## thermal ALD of TiSi₂ with Ti(CH₃)Cl₃ precursor followed by SiH₄ co-reactant on TiSi₂(021) (C49 phase, Si termination, a < c < b), doses: 10 Pa for 2 s then 100 Pa for 10 s, with 5 s purges
a mean-field microkinetic model on RPBE//rev-vdW-DF2 (worse than guessing on published processes) results
remark: this model missed its lab check; the model has no sink for the precursor's carbon, so any that stays limits growth; no growth of TiSi2; that may be false, as this functional puts deposition too far uphill
net Si GPC at 100 °C: 0.00 atoms/nm²
net Ti GPC at 100 °C: 0.00 atoms/nm²
net Si GPC at 200 °C: 0.00 atoms/nm²
net Ti GPC at 200 °C: 0.00 atoms/nm²
net Si GPC at 300 °C: 0.017 atoms/nm²
net Ti GPC at 300 °C: 0.00 atoms/nm²